- MoRh3Al2 (P4/mmm): LDA (VWN) DOS within ~0.2 eV of E_F 0.401 states/eV per atom